Relaxed structures from a DFT study of interstitial O near the interface of monoclinic ZrO2(001) on amorphous SiO2

They can include metastable forms and reference structures, such as a clean host or a free molecule. Learned potentials proposed many of the starting structures, and made any amorphous part.

A periodic cell (O179Si39Zr50), relaxed in r2SCAN:
268
Lattice="11.5549 0 0 0.1303 11.6515 0 0 0 26.6745" pbc="T T T"
O 0.558 4.115 0.043
O 3.486 11.404 0.048
O 10.609 1.852 0.084
O 2.909 8.697 0.096
O 8.026 8.909 0.109
O 1.187 6.797 0.188
O 6.212 4.186 0.29
O 2.8 2.282 0.484
O 9.761 5.347 0.544
O 0.606 9.381 0.482
O 7.508 0.274 0.587
Zr 5.738 11.483 0.665
O 5.487 7.033 0.837
Zr 3.548 6.811 1.001
Zr 10.097 9.078 0.976
Zr 0.807 2.248 1.229
Zr 7.829 4.53 1.216
Zr 9.199 0.791 1.369
Zr 4.776 3.207 1.374
Zr 2.445 10.178 1.545
Zr 0.153 5.628 1.585
O 3.644 4.9 1.749
Zr 6.891 8.04 1.684
O 1.216 0.314 1.776
O 8.395 2.723 1.796
O 5.923 9.795 1.887
O 10.759 7.424 2.022
O 5.516 1.459 2.358
O 10.215 10.786 2.397
O 7.824 6.205 2.471
O 0.924 3.81 2.55
O 3.339 8.44 2.595
O 10.916 1.753 2.748
O 8.711 8.731 2.733
O 6.356 4.036 2.823
O 1.754 6.329 2.806
O 3.917 11.054 2.757
O 8.195 0.568 3.237
O 3.556 2.865 3.232
O 10.431 5.166 3.247
O 1.263 9.81 3.27
O 5.986 7.661 3.56
Zr 0.224 0.002 3.674
Zr 7.219 2.314 3.692
Zr 2.652 4.645 3.724
Zr 9.593 7.034 3.735
Zr 4.902 9.431 3.772
Zr 3.997 1.059 4.017
Zr 1.809 8.005 4.15
Zr 8.765 10.416 4.085
Zr 10.956 3.381 4.167
Zr 6.38 5.716 4.183
O 1.957 0.779 4.425
O 6.74 10.175 4.442
O 8.944 3.041 4.527
O 4.368 5.43 4.476
O 11.339 7.604 4.601
O 5.897 1.321 5.044
O 1.319 3.659 5.125
O 8.305 5.983 5.144
O 10.635 10.637 5.061
O 3.698 8.31 5.2
O 4.404 10.829 5.348
O 11.256 1.473 5.37
O 6.679 3.776 5.399
O 2.103 6.116 5.441
O 9.037 8.458 5.421
O 3.621 2.066 5.922
O 1.39 9.06 5.938
O 8.355 11.536 5.86
O 10.581 4.424 5.981
O 6.031 6.473 6.115
Zr 1.61 1.733 6.333
Zr 6.327 11.146 6.256
Zr 8.555 4.07 6.387
Zr 3.969 6.392 6.426
Zr 10.963 8.674 6.403
Zr 9.978 0.414 6.733
Zr 5.348 2.783 6.742
O 6.208 8.866 6.724
Zr 0.787 5.088 6.816
Zr 7.787 7.373 6.798
Zr 3.153 9.722 6.787
O 2.184 11.533 7.09
O 9.085 2.271 7.211
O 4.38 4.551 7.181
O 11.449 6.9 7.286
O 7.273 9.594 7.437
O 6.243 1.085 7.683
O 10.952 10.364 7.672
O 1.655 3.367 7.755
O 8.63 5.699 7.792
O 3.979 7.991 7.844
O 0.108 1.277 8.004
O 7.079 3.651 8.037
O 4.852 10.598 7.974
O 2.46 5.932 8.097
O 9.481 8.213 8.113
O 8.833 0.046 8.538
O 1.993 9.363 8.54
O 4.295 2.447 8.586
O 11.217 4.72 8.659
O 6.738 7.126 8.704
Zr 1.094 11.191 8.942
Zr 7.976 1.885 8.964
Zr 3.342 4.236 9.045
Zr 5.722 8.888 9.006
Zr 10.332 6.554 9.15
Zr 4.734 0.602 9.331
Zr 0.15 2.909 9.422
Zr 9.423 9.901 9.418
Zr 7.158 5.26 9.466
Zr 2.515 7.611 9.5
O 2.727 0.228 9.734
O 5.148 4.948 9.916
O 7.468 9.482 9.949
O 9.712 2.403 9.971
O 0.54 7.138 10.001
O 11.308 10.206 10.248
O 6.628 0.848 10.304
O 2.018 3.204 10.363
O 9.016 5.404 10.435
O 4.466 7.825 10.444
O 0.469 0.985 10.618
O 7.389 3.324 10.588
O 5.194 10.323 10.579
O 2.871 5.646 10.706
O 9.779 7.95 10.844
O 4.34 1.644 11.125
O 2.116 8.936 11.155
O 9.02 11.079 11.192
O 11.328 3.918 11.317
Zr 2.323 1.218 11.609
O 6.762 6.215 11.605
Zr 9.275 3.662 11.664
Zr 4.758 5.973 11.713
Zr 7.125 10.526 11.731
Zr 6.169 2.216 11.847
Zr 0.108 8.327 11.797
Zr 10.682 0.002 11.904
Zr 3.866 9.555 11.954
Zr 1.556 4.643 12.099
O 3.048 11.245 12.427
Zr 8.483 7.114 12.512
O 5.03 3.883 12.565
O 1.482 6.945 12.637
O 7.657 8.877 12.601
O 11.06 9.932 12.763
O 9.692 1.675 12.921
O 2.559 2.924 12.926
O 7.25 0.7 12.969
O 7.658 3.111 13.12
O 4.018 7.794 13.075
O 0.686 0.644 13.238
O 9.443 4.989 13.166
O 5.488 10.616 13.172
O 10.582 7.135 13.313
O 3.312 5.462 13.36
Si 4.021 3.121 13.615
O 4.783 1.609 13.678
Si 8.285 1.741 13.736
O 0.478 4.837 13.727
Si 2.733 6.953 13.661
Si 10.673 5.63 14.031
Si 5.038 0.065 14.315
O 1.578 9.891 14.331
O 8.179 6.964 14.506
Si 0.819 11.364 14.548
O 3.923 3.561 15.122
O 2.296 7.475 15.137
O 3.92 11.15 15.129
O 10.862 11.096 15.124
O 8.201 1.712 15.36
O 6.131 0.265 15.477
O 10.486 5.394 15.626
Si 1.615 8.872 15.612
O 9.055 9.18 15.673
O 1.498 0.373 15.81
Si 8.345 7.721 15.906
O 11.63 8.742 16.077
Si 10.442 9.866 16.107
Si 6.891 1.405 16.319
Si 2.915 11.203 16.375
O 5.995 2.755 16.537
Si 4.603 3.608 16.573
O 6.887 7.896 16.558
O 2.487 9.667 16.739
O 4.775 5.181 16.887
O 9.187 6.966 17.098
Si 10.387 5.887 17.161
O 3.433 0.314 17.63
O 3.503 2.976 17.566
O 0.234 6.566 17.602
O 10.323 10.465 17.587
O 4.654 7.758 17.742
O 7.224 0.783 17.773
Si 6.159 8.382 17.897
Si 4.26 6.204 18.04
O 6.383 9.974 17.964
O 10.138 4.738 18.32
O 2.684 6.072 18.287
Si 3.083 1.687 18.428
O 1.509 1.679 18.762
Si 7.082 11.18 18.792
Si 1.232 6.447 18.862
Si 10.136 10.73 19.157
O 6.717 7.782 19.312
O 5.066 5.723 19.355
O 8.533 10.815 19.445
O 10.793 0.435 19.545
O 4.002 1.742 19.739
O 1.304 7.842 19.655
Si 10.83 4.44 19.789
O 0.655 5.294 19.843
Si 0.394 1.493 19.928
O 5.993 11.491 19.946
O 10.833 9.531 20.002
O 11.183 2.898 20.072
Si 6.223 6.499 20.162
O 7.473 5.522 20.409
Si 0.73 9.041 20.545
O 1.832 10.244 20.503
Si 4.846 0.806 20.741
O 9.877 4.872 21.028
O 1.194 1.016 21.279
O 3.699 0.009 21.607
O 5.851 1.758 21.562
Si 8.402 5.034 21.637
O 5.55 6.88 21.597
Si 2.223 11.346 21.643
O 5.281 4.255 22.058
O 0.574 8.583 22.097
O 7.797 3.61 22.198
Si 6.286 3.037 22.425
Si 5.1 5.749 22.667
O 8.373 6.19 22.798
O 1.755 10.7 23.079
O 3.603 5.877 23.196
Si 0.783 9.423 23.464
O 6.088 2.512 23.953
O 6.066 5.867 23.963
O 10.907 9.905 24.021
Si 7.47 6.627 24.088
O 7.219 8.201 24.324
O 10.22 0.7 24.383
O 1.721 4.744 24.413
O 11.372 2.992 24.457
O 8.392 10.464 24.539
O 3.559 1.443 24.621
Si 3.242 5.207 24.636
O 1.375 8.475 24.634
O 10.786 5.505 24.81
Si 4.83 2.448 24.946
Si 9.915 10.853 24.851
O 4.152 3.906 24.999
Si 0.346 4.381 25.11
Si 11.208 1.612 25.24
Si 7.379 9.47 25.341
O 8.221 6.051 25.416
O 1.145 1.038 25.682
O 3.487 6.242 25.8
Si 9.784 6.243 25.84
O 6.039 10.256 25.753
Si 2.776 1.08 26.001
O 10.226 7.76 26.051
Si 1.411 8.282 26.235
O 5.262 1.841 26.403
O 10.064 10.853 26.471

A periodic cell (O179Si39Zr50), relaxed in r2SCAN:
268
Lattice="11.5549 0 0 0.1303 11.6515 0 0 0 26.6745" pbc="T T T"
O 0.543 4.112 0.023
O 3.476 11.406 0.041
O 10.594 1.839 0.07
O 2.898 8.7 0.065
O 8.013 8.919 0.076
O 1.177 6.797 0.182
O 6.197 4.182 0.274
O 2.788 2.285 0.464
O 9.754 5.339 0.533
O 0.597 9.382 0.469
O 7.504 0.269 0.588
Zr 5.732 11.486 0.649
O 5.472 7.057 0.749
Zr 3.543 6.817 0.968
Zr 10.078 9.082 0.953
Zr 0.796 2.246 1.21
Zr 7.819 4.521 1.193
Zr 9.191 0.788 1.373
Zr 4.762 3.2 1.363
Zr 2.434 10.176 1.526
Zr 0.143 5.627 1.571
Zr 6.867 8.041 1.636
O 3.653 4.913 1.744
O 1.209 0.317 1.764
O 8.384 2.717 1.79
O 5.911 9.803 1.869
O 10.749 7.426 2.003
O 5.505 1.454 2.344
O 7.794 6.205 2.429
O 10.201 10.78 2.377
O 0.911 3.806 2.529
O 3.314 8.439 2.561
O 10.902 1.75 2.734
O 8.686 8.73 2.678
O 6.339 4.03 2.806
O 1.738 6.323 2.798
O 3.9 11.05 2.764
O 3.537 2.853 3.205
O 10.421 5.168 3.236
O 8.187 0.561 3.262
O 1.255 9.819 3.256
O 5.927 7.637 3.482
Zr 0.22 0.004 3.661
Zr 7.206 2.31 3.692
Zr 2.645 4.642 3.702
Zr 9.579 7.044 3.704
Zr 4.882 9.428 3.754
Zr 4.003 1.06 4.014
Zr 10.94 3.382 4.144
Zr 6.351 5.715 4.13
Zr 1.786 8.01 4.123
Zr 8.74 10.379 4.075
O 1.959 0.772 4.428
O 8.926 3.05 4.525
O 4.35 5.402 4.486
O 6.713 10.111 4.46
O 11.331 7.642 4.575
O 5.896 1.334 5.03
O 10.614 10.643 5.026
O 1.309 3.667 5.102
O 8.245 5.969 5.092
O 3.665 8.326 5.172
O 9.019 8.425 5.304
O 11.259 1.485 5.353
O 6.662 3.814 5.401
O 2.085 6.13 5.423
O 4.421 10.816 5.364
O 3.623 2.102 5.903
O 1.375 9.071 5.938
O 8.342 11.424 5.918
O 10.574 4.412 5.957
O 5.956 6.647 6.029
Zr 1.618 1.753 6.326
Zr 6.337 11.073 6.312
Zr 8.558 4.125 6.369
Zr 3.929 6.418 6.412
Zr 10.962 8.708 6.386
Zr 9.978 0.458 6.692
Zr 5.347 2.794 6.722
Zr 7.679 7.392 6.713
Zr 0.78 5.098 6.772
Zr 3.139 9.746 6.776
O 6.72 9.204 7.098
O 2.213 11.566 7.093
O 9.065 2.317 7.186
O 4.416 4.6 7.188
O 11.334 6.826 7.186
O 11.048 10.518 7.6
O 6.255 1.102 7.675
O 1.7 3.389 7.742
O 8.672 5.843 7.781
O 4.022 8.042 7.805
O 9.111 8.757 7.758
O 0.129 1.333 7.998
O 7.103 3.726 8.029
O 4.837 10.623 7.985
O 2.453 5.976 8.086
O 8.857 0.159 8.52
O 4.312 2.474 8.579
O 11.247 4.668 8.625
O 10.255 8.402 8.591
O 1.991 9.375 8.55
O 6.675 7.107 8.682
Zr 1.088 11.214 8.931
Zr 7.962 1.962 8.954
Zr 3.342 4.26 9.032
Zr 5.713 8.901 8.998
Zr 10.4 6.381 9.246
Zr 4.735 0.626 9.326
Zr 0.188 2.881 9.436
Zr 7.139 5.297 9.468
Zr 2.511 7.632 9.519
Zr 9.397 10.117 9.456
O 2.73 0.259 9.733
O 5.148 4.94 9.937
O 7.463 9.568 9.861
O 9.721 2.421 9.971
O 0.566 7.08 10.052
O 6.632 0.863 10.299
O 11.3 10.304 10.273
O 2.037 3.215 10.37
O 9.005 5.309 10.385
O 4.444 7.822 10.449
O 7.379 3.323 10.595
O 5.186 10.324 10.595
O 0.48 1.027 10.651
O 2.878 5.647 10.717
O 9.805 7.747 11.048
O 4.348 1.653 11.129
O 2.097 8.912 11.184
O 9.008 11.125 11.244
O 11.331 3.971 11.3
Zr 2.346 1.226 11.615
O 6.774 6.215 11.604
Zr 9.278 3.64 11.669
Zr 4.758 5.968 11.72
Zr 7.093 10.544 11.737
Zr 6.171 2.223 11.853
Zr 11.639 8.257 11.893
Zr 10.846 11.649 11.947
Zr 3.851 9.542 11.962
Zr 1.556 4.646 12.115
O 3.035 11.236 12.423
O 5.041 3.891 12.58
Zr 8.469 7.099 12.581
O 7.615 8.876 12.556
O 1.493 6.904 12.68
O 11.062 9.91 12.78
O 9.699 1.68 12.938
O 2.565 2.93 12.934
O 7.243 0.707 12.982
O 7.672 3.118 13.127
O 9.458 5.029 13.134
O 4.019 7.789 13.095
O 5.477 10.629 13.185
O 0.694 0.634 13.28
O 3.333 5.449 13.388
O 10.619 7.152 13.502
Si 4.023 3.139 13.628
O 4.785 1.623 13.682
Si 8.287 1.743 13.746
Si 2.751 6.937 13.698
O 0.471 4.799 13.751
Si 10.675 5.603 14.079
Si 5.035 0.084 14.324
O 1.581 9.877 14.364
O 8.15 6.958 14.561
Si 0.823 11.349 14.587
O 3.915 3.553 15.143
O 10.86 11.075 15.14
O 3.905 11.194 15.134
O 2.311 7.467 15.17
O 8.2 1.716 15.37
O 6.128 0.273 15.489
O 10.436 5.277 15.656
Si 1.64 8.868 15.653
O 9.08 9.153 15.714
O 1.481 0.352 15.863
Si 8.366 7.702 15.959
Si 10.457 9.859 16.148
O 0.113 8.759 16.163
Si 6.89 1.413 16.329
Si 2.927 11.21 16.402
O 5.997 2.765 16.547
Si 4.604 3.615 16.588
O 6.916 7.88 16.623
O 2.542 9.662 16.758
O 4.773 5.191 16.89
O 9.224 6.935 17.127
Si 10.392 5.82 17.177
O 3.512 2.987 17.593
O 0.268 6.474 17.565
O 10.309 10.492 17.611
O 3.444 0.327 17.654
O 7.223 0.794 17.784
O 4.665 7.764 17.769
Si 6.167 8.391 17.936
O 6.389 9.984 17.974
Si 4.277 6.207 18.057
O 2.707 6.072 18.328
O 10.138 4.708 18.366
Si 3.086 1.698 18.453
O 1.51 1.687 18.781
Si 7.08 11.193 18.804
Si 1.234 6.432 18.855
Si 10.127 10.754 19.18
O 5.104 5.717 19.355
O 6.718 7.809 19.359
O 8.525 10.839 19.47
O 10.788 0.455 19.566
O 1.26 7.855 19.602
O 3.994 1.752 19.772
Si 10.842 4.439 19.833
O 0.658 5.307 19.869
O 5.982 11.495 19.949
Si 0.402 1.497 19.954
O 10.819 9.552 20.024
O 11.208 2.904 20.131
Si 6.239 6.504 20.183
O 7.494 5.534 20.426
Si 0.719 9.039 20.532
O 1.833 10.233 20.497
Si 4.842 0.803 20.758
O 9.891 4.877 21.071
O 1.205 1.002 21.295
O 5.855 1.746 21.58
O 5.547 6.873 21.61
Si 2.227 11.326 21.648
O 3.832 11.641 21.616
Si 8.409 5.034 21.66
O 5.285 4.246 22.054
O 0.578 8.559 22.078
O 7.8 3.606 22.205
Si 6.29 3.032 22.431
Si 5.091 5.737 22.669
O 8.363 6.184 22.824
O 1.752 10.673 23.077
O 3.585 5.859 23.175
Si 0.77 9.4 23.447
O 6.089 2.516 23.961
O 6.046 5.856 23.973
O 10.891 9.889 23.99
Si 7.444 6.624 24.1
O 7.19 8.201 24.311
O 10.216 0.688 24.358
O 11.343 2.984 24.443
O 1.693 4.73 24.384
O 8.379 10.462 24.506
O 3.555 1.432 24.608
Si 3.212 5.192 24.613
O 1.35 8.451 24.62
O 10.758 5.497 24.794
Si 9.904 10.842 24.824
Si 4.819 2.444 24.937
O 4.127 3.896 24.98
Si 0.321 4.373 25.091
Si 11.192 1.602 25.225
Si 7.362 9.479 25.313
O 8.194 6.057 25.434
O 1.135 1.038 25.666
O 6.028 10.273 25.727
O 3.451 6.227 25.776
Si 9.768 6.239 25.832
Si 2.765 1.078 25.987
O 10.215 7.754 26.036
Si 1.396 8.279 26.222
O 5.25 1.839 26.394
O 10.053 10.844 26.443

A periodic cell (O179Si39Zr50, charge +1, net moment 1 μB), relaxed in r2SCAN:
268
Lattice="11.5549 0 0 0.1303 11.6515 0 0 0 26.6745" pbc="T T T"
O 0.554 4.113 0.041
O 10.592 1.848 0.099
O 2.904 8.7 0.079
O 8.025 8.912 0.105
O 3.473 11.407 0.052
O 1.184 6.799 0.194
O 6.217 4.181 0.302
O 2.802 2.284 0.496
O 9.753 5.343 0.54
O 0.603 9.38 0.482
O 7.505 0.253 0.65
Zr 5.731 11.478 0.666
O 5.489 7.051 0.777
Zr 3.556 6.814 0.97
Zr 10.091 9.079 0.973
Zr 0.803 2.245 1.225
Zr 7.836 4.514 1.223
Zr 9.203 0.781 1.402
Zr 4.772 3.205 1.378
Zr 2.433 10.177 1.531
Zr 0.149 5.625 1.574
Zr 6.884 8.034 1.658
O 1.204 0.311 1.782
O 8.381 2.702 1.823
O 3.659 4.913 1.764
O 5.922 9.791 1.894
O 10.755 7.421 2.029
O 5.519 1.464 2.383
O 10.209 10.776 2.419
O 7.814 6.204 2.466
O 0.919 3.808 2.55
O 3.319 8.438 2.573
O 8.698 8.725 2.737
O 10.911 1.752 2.757
O 6.352 4.041 2.835
O 1.74 6.318 2.813
O 3.912 11.054 2.76
O 3.548 2.856 3.233
O 10.413 5.153 3.237
O 8.209 0.557 3.327
O 1.254 9.807 3.27
O 5.938 7.632 3.51
Zr 7.205 2.309 3.707
Zr 2.648 4.638 3.714
Zr 9.585 7.019 3.72
Zr 4.882 9.416 3.75
Zr 0.351 11.649 3.674
Zr 4.008 1.055 4.024
Zr 1.792 7.998 4.125
Zr 8.748 10.377 4.113
Zr 10.947 3.381 4.161
Zr 6.375 5.724 4.165
O 1.962 0.775 4.433
O 8.935 3.052 4.536
O 4.367 5.403 4.504
O 6.718 10.11 4.484
O 11.332 7.577 4.607
O 5.913 1.3 5.074
O 1.31 3.658 5.127
O 8.28 5.962 5.141
O 10.629 10.634 5.075
O 3.666 8.305 5.176
O 11.255 1.475 5.372
O 6.663 3.788 5.42
O 2.091 6.109 5.444
O 9.037 8.43 5.407
O 4.408 10.804 5.352
O 3.631 2.075 5.927
O 1.364 9.062 5.925
O 10.577 4.432 5.991
O 8.351 11.345 6.021
O 6.005 6.629 6.077
Zr 1.614 1.758 6.317
Zr 6.317 11.068 6.309
Zr 8.55 4.073 6.384
Zr 3.957 6.372 6.399
Zr 10.944 8.672 6.375
Zr 10.001 0.422 6.74
Zr 3.114 9.736 6.742
Zr 5.365 2.756 6.753
Zr 0.774 5.101 6.817
Zr 7.779 7.357 6.793
O 6.675 9.109 7.047
O 2.176 11.541 7.079
O 9.053 2.253 7.172
O 4.423 4.559 7.197
O 11.431 6.921 7.31
O 6.275 1.04 7.718
O 10.992 10.346 7.689
O 1.666 3.398 7.755
O 8.639 5.703 7.825
O 4.01 8.012 7.793
O 0.144 1.303 7.995
O 4.785 10.592 7.96
O 7.091 3.646 8.053
O 2.478 5.95 8.095
O 9.425 8.261 8.094
O 2.017 9.361 8.544
O 9.081 0.174 8.632
O 4.306 2.424 8.591
O 11.227 4.744 8.68
O 6.674 7.08 8.708
Zr 5.563 8.803 8.936
Zr 1.143 11.219 8.932
Zr 8.01 1.891 8.976
Zr 3.351 4.23 9.041
O 7.339 10.152 8.959
Zr 10.311 6.564 9.147
Zr 4.771 0.588 9.341
Zr 0.172 2.923 9.427
Zr 9.58 9.931 9.383
Zr 7.151 5.244 9.489
Zr 2.464 7.599 9.505
O 2.762 0.206 9.753
O 5.146 4.912 9.944
O 9.729 2.474 9.966
O 0.532 7.137 10.02
O 7.55 9.207 9.969
O 6.665 0.842 10.34
O 11.379 10.219 10.261
O 2.037 3.183 10.367
O 4.405 7.794 10.431
O 9.01 5.442 10.483
O 0.478 0.992 10.615
O 7.405 3.323 10.608
O 5.283 10.26 10.593
O 2.861 5.623 10.711
O 9.806 7.974 10.825
O 4.368 1.627 11.133
O 2.117 8.934 11.178
O 9.011 11.016 11.16
O 11.343 3.921 11.334
Zr 2.336 1.209 11.616
O 6.747 6.197 11.611
Zr 9.292 3.667 11.682
Zr 4.743 5.947 11.728
Zr 0.121 8.325 11.825
Zr 7.106 10.584 11.804
Zr 10.681 0.007 11.905
Zr 6.179 2.231 11.866
Zr 3.875 9.536 11.955
Zr 1.564 4.631 12.119
O 3.089 11.237 12.431
Zr 8.496 7.076 12.487
O 7.607 8.848 12.461
O 5.03 3.875 12.588
O 1.49 6.937 12.649
O 11.033 9.938 12.758
O 9.698 1.671 12.922
O 2.567 2.91 12.936
O 7.277 0.693 12.996
O 7.67 3.107 13.142
O 4.022 7.791 13.082
O 0.701 0.628 13.215
O 9.44 4.999 13.183
O 5.511 10.621 13.209
O 10.586 7.131 13.303
O 3.317 5.46 13.376
Si 4.022 3.107 13.64
O 4.789 1.6 13.692
O 0.479 4.835 13.741
Si 2.737 6.952 13.679
Si 8.304 1.746 13.767
Si 10.68 5.634 14.045
O 1.574 9.888 14.324
Si 5.036 0.068 14.356
O 8.159 7.022 14.462
Si 0.828 11.366 14.545
O 3.916 3.549 15.142
O 2.293 7.482 15.146
O 10.867 11.115 15.114
O 3.927 11.126 15.154
O 8.216 1.712 15.386
O 6.14 0.28 15.498
O 10.481 5.412 15.633
Si 1.601 8.877 15.617
O 9.042 9.212 15.638
O 1.511 0.388 15.792
Si 8.33 7.757 15.884
O 11.609 8.75 16.055
Si 10.43 9.885 16.096
Si 6.898 1.419 16.348
Si 2.908 11.208 16.392
O 6.007 2.773 16.539
O 6.872 7.922 16.533
Si 4.609 3.619 16.59
O 2.456 9.678 16.751
O 4.772 5.196 16.879
O 9.175 6.996 17.067
Si 10.374 5.916 17.167
O 3.427 0.325 17.638
O 3.52 2.985 17.589
O 0.217 6.6 17.608
O 10.303 10.475 17.576
O 4.649 7.77 17.734
O 7.217 0.796 17.8
Si 6.156 8.389 17.891
Si 4.25 6.217 18.033
O 6.387 9.98 17.969
O 10.12 4.768 18.32
O 2.672 6.085 18.264
Si 3.086 1.697 18.448
O 1.511 1.693 18.769
Si 7.079 11.181 18.811
Si 1.227 6.459 18.86
Si 10.134 10.736 19.152
O 5.05 5.729 19.349
O 6.72 7.77 19.294
O 10.795 0.439 19.531
O 8.533 10.818 19.453
O 1.314 7.847 19.663
O 4.006 1.74 19.755
Si 10.821 4.452 19.784
O 0.651 5.298 19.831
Si 0.387 1.504 19.927
O 10.835 9.531 19.983
O 5.986 11.48 19.963
O 11.168 2.906 20.056
Si 6.218 6.494 20.153
O 7.462 5.511 20.402
Si 0.728 9.048 20.543
O 1.827 10.253 20.508
Si 4.842 0.8 20.761
O 9.873 4.883 21.027
O 1.182 1.026 21.281
O 3.687 0.013 21.624
O 5.854 1.747 21.58
Si 8.396 5.033 21.632
O 5.547 6.875 21.59
Si 2.211 11.356 21.651
O 5.287 4.248 22.061
O 0.555 8.593 22.095
O 7.801 3.608 22.201
Si 6.292 3.032 22.431
Si 5.098 5.745 22.66
O 8.361 6.193 22.791
O 1.734 10.709 23.086
O 3.596 5.857 23.185
Si 0.768 9.426 23.463
O 6.096 2.513 23.965
O 6.054 5.877 23.964
O 10.894 9.899 24.037
Si 7.461 6.632 24.08
O 7.214 8.208 24.32
O 10.214 0.699 24.392
O 1.719 4.713 24.406
O 11.338 2.996 24.465
O 8.381 10.477 24.548
O 3.561 1.443 24.63
Si 3.236 5.188 24.622
O 1.361 8.47 24.628
O 10.792 5.517 24.811
Si 9.906 10.854 24.86
Si 4.835 2.444 24.952
O 4.154 3.901 25.017
Si 0.339 4.379 25.105
Si 11.19 1.617 25.25
Si 7.373 9.473 25.336
O 8.216 6.058 25.409
O 1.137 1.065 25.701
O 3.464 6.231 25.785
Si 9.777 6.243 25.835
O 6.036 10.26 25.762
Si 2.771 1.088 26.005
O 10.223 7.757 26.064
Si 1.403 8.281 26.227
O 5.265 1.835 26.414
O 10.054 10.855 26.484
